Computed values

According to r²SCAN, orthorhombic ScCu4Ga in Cmmm has a density of states N(E) averaged over approximately EF ± 0.2 eV of 0.479 states/eV per atom, an isotropically averaged Drude plasma energy of 6.013 eV and a product of resistivity and electron mean free path, averaged over directions of 9.190 10⁻¹⁶ Ω m².
According to HSE06, monoclinic Pd2InF8 in C2/m (+0.5% uniaxial deformation along [010]) has a density of states N(E) averaged over approximately EF ± 0.4 eV of 0.109 states/eV per atom, an E_strain of 0.148 meV atom⁻¹ and a uniaxial stress (tension positive) of 0.666 GPa.
According to HSE06, tetragonal BaMgAsBr in P4/nmm has a computed band-gap energy of 1.84 eV.
At the PBEsol level, BaCaAuAs in F-43m (remark: doubtful) shows an ε(0) of 44.7.
At the AM05 level, tetragonal Ti4NbCo5 in P4/mmm shows a density of states N(E) averaged over approximately EF ± 0.2 eV of 1.340 states/eV per atom, a spin polarization near the Fermi level of -3.68 % and a highest spin moment of any atom of 0.715 μB.
At the LDA level, ε-InSe shows a min. optical phonon freq. at Γ (imag. as negative) of 18.05 1/cm.
According to r²SCAN, orthorhombic HfTa3C4 in Cmmm has an enthalpy of formation of -0.86 eV atom⁻¹.
According to PBEsol, tetragonal AgY4Ga3 in P4/mmm has a single-crystal elastic constant C33 of 103.7 GPa, a single-crystal elastic constant C44 of 52.57 GPa, an isotropic Poisson ratio (VRH) of 0.284, an isotropic aggregate VP of 4.438 km s⁻¹, an aggregate shear-wave velocity VS of 2.439 km s⁻¹ and a Debye temperature from elastic constants of 287.5 K.
According to PBEsol, TiNiAl2 in P4/mmm has a bulk modulus of 139 GPa.
At the r²SCAN level, rhombohedral ordered KBa0.5Sr0.5I3 in R3 shows an ε(0) of 5.7.
According to HSE06, monoclinic PNO in Cc (remark: without LO-TO splitting) has a top zone-centre optical mode of 1339 1/cm.
According to SG4, GaAl3P3Sb in Pmm2 has a mean atomic volume of 22.2 Å³ per atom.
According to HISS, hexagonal FeGa2Si in P63/mmc has a density of states N(E) averaged over approximately EF ± 0.2 eV of 0.264 states/eV per atom.
According to vdW-DF2, InGeTe2 in R-3m has a mean atomic volume of 33.5 Å³ per atom.
At the HSE12s+SOC level, wolframite-type ScTaO4 (-1% uniaxial deformation along [010]) shows a computed band-gap energy of 6.21 eV.
According to PBEsol, monoclinic ordered Mg0.5Hg0.5Se in P21/m has a min. optical phonon freq. at Γ (imag. as negative) of 17.91 1/cm, an isotropic average of the lattice thermal conductivity tensor at 300 K of 1.419 W/(m·K) and a mean κ_lat of the monoisotopic crystal at T = 300 K of 1.429 W/(m·K).
According to SOGGA, hexagonal LaLuO3 in P-6m2 has a bulk modulus of 111 GPa.
At the SCAN+rVV10 level, monoclinic MgPb3Sn2Te6 in C2/m (remark: doubtful: it includes the strain energy of another functional's geometry) shows an enthalpy of formation of -0.40 eV atom⁻¹.
According to r²SCAN, Heusler MgPd2Sb has a density of states N(E) averaged over approximately EF ± 0.2 eV of 0.299 states/eV per atom and a Fermi-surface average of vF of 8.622 10⁵ m/s.
According to HISS+SOC, trigonal In3Ga3P4Sb2 in P3m1 has a mean atomic volume of 25.3 Å³ per atom.
At the LDA level, Sr2TiGeO6 in Fm-3m shows a harmonic average of the effective mass of holes over crystal directions of 1.038 m0, an isotropic shear modulus μ (Hill approximation) of 128.3 GPa, an E_Hill of 318.6 GPa, a single-crystal elastic constant C11 of 369.2 GPa and a single-crystal elastic constant C12 of 123.8 GPa.
According to optB88-vdW, rhombohedral SrPt2Al in R-3m has a mean atomic volume of 22.2 Å³ per atom.
According to PBEsol, cubic YScZn2 in Fm-3m has a room-temperature resistivity of 47.2 uOhm cm.
At the r2SCAN+D3(BJ) level, monoclinic ordered ZrTe0.75Se1.25 in Cm shows a density of states N(E) averaged over approximately EF ± 0.4 eV of 0.133 states/eV per atom, a highest zone-center phonon frequency of the computed cell of 247.8 1/cm and a formation energy referenced to the P-3m1 phases of ZrTe2 and ZrSe2 of 11.27 meV atom⁻¹.